Within DD-PBE0 on HSE06 geometries, a nearest-neighbor V_P–V_In pair in zinc-blende indium phosphide [F-43m] (charge -1, spin 1/2, about C3v symmetry, nucleus: P with 4 In at 2.53 to 2.58 Å, 2.53 Å from the atom with the most spin, mean of 3 alike) (remark: this charge is never the stable one; the isotropic part lacks core polarization) is found to have an A_iso(³¹P) of 27.7 MHz and a b(³¹P) (A∥ = a + 2b) of 10.3 MHz.